{"compound": "α-GaN", "system": "Fe_Ga-Li_Ga, charge -2, spin 5/2, about Cs symmetry, nucleus: Ga with 4 N at 1.88 to 1.98 Å, 3.15 Å from the atom with the most spin, mean of 2 alike", "method": "DD-PBE0 on HSE06 geometries", "remark": "the isotropic part lacks core polarization", "A_iso(⁶⁹Ga) [MHz]": 6.47, "Ga-69 dipolar hyperfine constant A_dip (A∥ = A_iso + 2A_dip) [MHz]": 0.88}
{"compound": "zinc blende GaAs", "system": "Ga_As-Si_As, charge +1, spin 1, about Cs symmetry, nucleus: Ga with 3 As at 2.43 to 2.46 Å and 1 Ga at 2.58 Å, 2.58 Å from the atom with the most spin", "method": "DD-PBE0 on HSE06 geometries", "remark": "the ground state is unsure; the isotropic part lacks core polarization", "A_iso(⁶⁹Ga) [MHz]": 48.3, "Ga-69 dipolar hyperfine constant A_dip (A∥ = A_iso + 2A_dip) [MHz]": 20.0}
{"compound": "monoclinic Ga₂O₃", "system": "C_O-Sn_Ga, charge 0, spin 1/2, on the Ga site with 6 O at a mean 2.00 Å and the O site with 3 Ga at a mean 1.87 Å, about Cs symmetry, nucleus: Ga with 3 O at 1.86 to 1.89 Å and 1 C at 1.87 Å, 1.87 Å from the atom with the most spin, mean of 2 alike", "method": "DD-PBE0 on HSE06 geometries", "remark": "this charge is never the stable one; the isotropic part lacks core polarization", "A_iso(⁶⁹Ga) [MHz]": -171, "Ga-69 dipolar hyperfine constant A_dip (A∥ = A_iso + 2A_dip) [MHz]": 5.72}
{"compound": "cubic GaP", "system": "Cu_Ga defect, charge 0, spin 1, about C3v symmetry, nucleus: Ga with 4 P at 2.34 to 2.37 Å, 3.8 Å from the atom with the most spin, mean of 3 alike", "method": "r²SCAN on HSE06 geometries", "remark": "sensitive to the k-mesh; rough, as it's sensitive to the k-mesh; the isotropic part lacks core polarization; in a test radical the isotropic part was over 25% off the all-electron value", "A_iso(⁶⁹Ga) [MHz]": 5.12, "Ga-69 dipolar hyperfine constant A_dip (A∥ = A_iso + 2A_dip) [MHz]": 2.57}
{"compound": "w-AlN", "system": "Ga_Al-S_N, charge 0, spin 1/2, about Cs symmetry, nucleus: Ga with 3 N at 1.96 to 1.97 Å, 1 S at 2.36 Å and 1 Al at 2.63 Å, part of the defect and with the most spin", "method": "PBEsol on HSE06 geometries", "remark": "the isotropic part lacks core polarization", "A_iso(⁶⁹Ga) [MHz]": 1301, "Ga-69 dipolar hyperfine constant A_dip (A∥ = A_iso + 2A_dip) [MHz]": 60.5}